Computed values

Task: estimate the HSE06+D3(BJ) result for the Te_S⁰ defect (site 2 of 7) in S7 Te1 V1 W3 (P3m1) (36-site supercell, all Δμ = 0 relative to the elemental phases) (remark: doubtful: it includes the strain energy of another functional's geometry).
Answer: E_form 1.19 eV

Task: estimate the DFT (r2SCAN) result for Fe2 Mn1 Ni2 Pd1 (P4/mmm).
Answer: E_f -0.13 eV per atom

Task: estimate the DFT (PBEsol) result for the In_Ir defect in Au1 Ir1 Rh1 Zn3 Zr3 (P3) (1/6 substitution).
Answer: energy of substitution 1.38 eV

Task: estimate the EV93 result for the (100) surface of YCoSn (Pnma) (7.2 Å film).
Answer: density of states N(E) averaged over approximately EF ± 0.2 eV 0.627 states/eV per atom

Task: estimate the HSE12s result for the (110) surface of YScRhPt (P4mm) (11.7 Å film).
Answer: vacuum work function 3.63 eV

Task: estimate the DFT (LDA) result for Ge2 In3 Mg3 Ni1(10-10) surface (P-62m) (d_slab = 6.3 Å).
Answer: vacuum work function 4.41 eV

Q: What does DFT (PBEsol) give for the Zn_Ni defect (site 2 of 5) in Mo1 Nb1 Ni14 (P4/mmm) (1/28 substitution)?
A: The unit-cell parameter a is 5.026 Å, the lattice parameter c is 7.011 Å, the average distance from the dopant site to its 12 nearest neighbors is 2.501 Å and the relative variation of the volume per atom is 0.510 %.

Q: What does DFT (PBEsol) give for O4 S1 Te1(100) surface (Ima2) (d_slab = 9.9 Å)?
A: The electron affinity χ is 4.51 eV.

Task: estimate the N12-SX result for Cd1 F4 Ni1(010) surface (Cmmm) (d_slab = 10.4 Å).
Answer: electron affinity χ 4.40 eV

Q: What does r²SCAN+SOC give for Pt substituting for Pd in SrPd4Al8 (C2/m) (1 in 8)?
A: The density of states N(E) averaged over approximately EF ± 0.4 eV is 0.268 states/eV per atom.

Q: What does MS0 give for a neutral Li-on-Si antisite in NaLiSiH6 (P312) (72-atom cell)?
A: The computed maximum bandgap in the neighbourhood of the Fermi energy is 1.777 eV and the computed electronic gap between occupied and empty levels is 0.000 eV.

Task: estimate the DFT (r2SCAN) result for the Sn_P defect in As1 Ga4 N1 P2 (P-4m2) (1/8 substitution).
Answer: energy of substitution 2.50 eV

Q: What does hybrid DFT (HSE06) give for the Fe_Co⁰ defect in Co2 Fe1 S4 (I41/amd) (supercell size: 28 atoms)?
A: The density of states N(E) averaged over approximately EF ± 0.4 eV is 0.372 states/eV per atom.

Q: What does DFT (r2SCAN) give for the (001) surface of SrSeO3 (P21/m) (18.7 Å film)?
A: The surface energy per unit area is 0.33 J/m^2.

Q: What does PET-OMAD-S (machine-learned potential) give for Ag2 Ru1 Sc3 (P4/mmm)?
A: The cell volume per atom is 18.1 Å^3/atom.

Task: estimate the DFT (PBEsol) result for Ba1 Cu1 O1 S1 (Pmmm).
Answer: B0 73 GPa

Task: estimate the DFT (LDA) result for the Pd_Pt defect (site 2 of 3) in Cu4 Mo1 Pt5 (P4/mmm) (10% Pd doping).
Answer: density of states N(E) averaged over approximately EF ± 0.4 eV 0.879 states/eV per atom

Task: estimate the optB88-vdW result for Cl substituting for O (6-fold site) in Sr6NbO8 (I4/mmm) (1 in 16).
Answer: density of states N(E) averaged over approximately EF ± 0.4 eV 0.436 states/eV per atom

Q: What does DFT (LDA) give for In1 Ir1 Mg2 O6 (R3) (remark: not the ground state; doubtful: the moment doesn't fit the electron count, so bands are partly filled on this k-mesh)?
A: The computed maximum bandgap in the neighbourhood of the Fermi energy is 1.736 eV and the computed electronic gap between occupied and empty levels is 0.000 eV.

Task: estimate the DFT (r2SCAN) result for the Sn_Au⁰ defect (10-fold site) in Au2 Cu2 Sn1 (I4mm) (supercell size: 25 atoms).
Answer: average outward displacement of the defect's nearest neighbors 0.057 Å and maximum change in position of a host atom 0.166 Å

Task: estimate the DFT (LDA) result for Ag3 Te1(0001) surface (P63/mmc) (d_slab = 4.7 Å).
Answer: density of states N(E) averaged over approximately EF ± 0.2 eV 0.421 states/eV per atom

Q: What does optB88-vdW give for the Rb_i⁰ defect in Cl3 I1 Pd1 Rb2 (Amm2) (28-site supercell, all Δμ = 0 relative to the elemental phases) (remark: doubtful: it includes the strain energy of another functional's geometry)?
A: The E_form is -2.10 eV.

Task: estimate the DFT (r2SCAN) result for Co3 Ir1 (P-6m2).
Answer: magnetization M 1.53 Bohr magnetons per atom

Task: estimate the r²SCAN+D3(BJ) result for Ge1 O4 Si1(001) surface (P-421m) (d_slab = 11.2 Å) (remark: doubtful: it includes the strain energy of another functional's geometry).
Answer: surface energy per unit area 3.05 J/m^2

Task: estimate the hybrid DFT (HSE06) result for As1 Ba1 Cu1(110) surface (I41md) (d_slab = 9.4 Å).
Answer: ionization potential (IP) 3.63 eV

Task: estimate the DFT (PBEsol) result for Mo1 Nb2 Ta1 W2 (Cmmm).
Answer: θD^el 327.6 K

Task: estimate the hybrid DFT (HSE06) result for a neutral O interstitial in PbFe2HfO6 (Amm2) (30-atom cell) (remark: not the ground state).
Answer: computed maximum bandgap in the neighbourhood of the Fermi energy 1.880 eV, computed electronic gap between occupied and empty levels 1.880 eV, net spin magnetisation per cell 30 μB and highest spin moment of any atom 3.966 μB

Q: What does SCAN+rVV10 give for the v_Rh⁰ defect in Ge2 Ni2 Pt1 Rh1 (P4mm) (supercell size: 24 atoms)?
A: The density of states N(E) averaged over approximately EF ± 0.4 eV is 0.408 states/eV per atom.

Task: estimate the MACE-MPA-0 (machine-learned potential) result for the v_Ni⁰ defect (next to 12 Co) in Co5 Mn1 Ni2 (P4/mmm) (32-site supercell, all Δμ = 0 relative to the elemental phases).
Answer: E_form 1.85 eV

Task: estimate the DFT (PBEsol) result for Ca5Mg4Y (P4/mmm).
Answer: C33 29.01 GPa, C44 26.01 GPa, VRH Poisson's ratio 0.307, polycrystalline longitudinal sound velocity 4.528 km s⁻¹, polycrystalline shear wave velocity 2.390 km s⁻¹ and θD^el 252.4 K

Q: What does hybrid DFT (HSE06) give for the Ir_Si defect in alpha-cristobalite silicon dioxide (P41212) (1/8 substitution)?
A: The energy of substitution is 9.03 eV.

Task: estimate the MS-PBEl result for the Au_Ni defect in L12 Ni3Ge (16.7% Au doping).
Answer: density of states N(E) averaged over approximately EF ± 0.4 eV 0.592 states/eV per atom